Calculations on Ba2GaSb2 [Ibam] with r2SCAN+rVV10 yield a DOS at E_F of 0.38 per eV per atom. With DFT-r2SCAN, we obtain for Sr2Ir2Zn3 [C2/m] a DOS at E_F of 0.44 per eV per atom. With DFT-r2SCAN, we obtain for Y2CoSi [Amm2] a DOS at E_F of 0.65 per eV per atom. Calculations on NpOs2Si2 [I4/mmm] with DFT-r2SCAN yield a DOS at E_F of 0.48 per eV per atom. Calculations on Ti5Ga6 [Immm] with DFT-r2SCAN yield a DOS at E_F of 0.50 per eV per atom. Calculations on La3As2O [Pnma] with r2SCAN+rVV10 yield a DOS at E_F of 0.53 per eV per atom. With DFT-r2SCAN, we obtain for NbAuGaAl [Pmmm] a DOS at E_F of 0.22 per eV per atom. With DFT-r2SCAN, we obtain for La2RuCu [Amm2] a DOS at E_F of 0.67 per eV per atom. Calculations on PrGa2 [P6/mmm] with DFT-r2SCAN yield a DOS at E_F of 0.41 per eV per atom. With DFT-r2SCAN, we obtain for YPdPt4 [F-43m] a DOS at E_F of 0.57 per eV per atom. Calculations on WCo5Al4 [P4/mmm] with DFT-r2SCAN yield a DOS at E_F of 0.24 per eV per atom. With DFT-r2SCAN, we obtain for Sc2RuIrGa4 [Amm2] a DOS at E_F of 0.60 per eV per atom.